First-principles data

crystal  space group  case  functional  remark  theoretical bandgap energy [eV]
GexCd1−xSe (x = 0.875)  Pnma, #62  disordered solid solution  HSE  The cell didn't keep the structure that is given, since its atoms moved up to 1.0 Å from their sites, the atoms of one kind of site moved 0.71 Å together and it was strained by 10%, so its values are those of a distorted form  1.19
orthorhombic I3K7O2  Cmmm, #65  -  r²SCAN+rVV10  -  1.57
monoclinic CaCl4V  C2/m, #12  -  r²SCAN+U+rVV10  -  3.01
ZnSnxSi1−xP2 (x = 0.875)  I-42d, #122  disordered solid solution  HSE  -  1.85
trigonal Fr2I3K  P-3m1, #164  -  r²SCAN+rVV10  -  4.07
Y5.333In0.667WO12  R-3  random alloy  HSE  -  4.52
SrSixGe1−xO3 (x = 0.625)  C2/c, #15  disordered solid solution  HSE  -  5.80
MgTi5O10  P21/m  -  r²SCAN  -  0.00
SnxMo1−xS2 (x = 0.952)  P-3m1, #164  disordered solid solution  HSE  -  1.26
rhombohedral BiFeO3  R3m, #160  -  r²SCAN+U  -  2.69
La2Cu0.5Pd0.5O4  I4/mmm, #139  disordered solid solution  HSE  -  1.77
SrV0.5Ge0.5O3  Pm-3m  random alloy  HSE  -  2.16
triclinic B2FeO4  P-1, #2  -  r²SCAN+U  -  3.29
CdxMg1−xSe (x = 0.257)  F-43m, #216  disordered solid solution  HSE  -  2.98
monoclinic ClPbS2Sb  P21/m, #11  -  r²SCAN+rVV10  -  1.58
Zn2GaF8  P-1  -  r²SCAN+rVV10  -  0.00
CaVxTi1−xO3 (x = 0.875)  Pnma, #62  disordered solid solution  HSE  -  1.77
AgIn0.65Ga0.35Te2  I-42d  random alloy  HSE  -  1.06
monoclinic BiCaFeLaO6  Pc, #7  -  r²SCAN  -  0.00
cubic AuH3Ti3  Pm-3n, #223  -  r²SCAN  -  0.00
Ba3TiO5  I4/mcm  -  r²SCAN  -  3.18
LaVxY1−xO3 (x = 0.125)  Pnma, #62  disordered solid solution  HSE  -  3.17
Ba0.5Sr1.5CuO3  Immm  random alloy  HSE  -  2.97
tetragonal AgAs2In3Se2  P-4m2, #115  -  r²SCAN+rVV10  -  0.00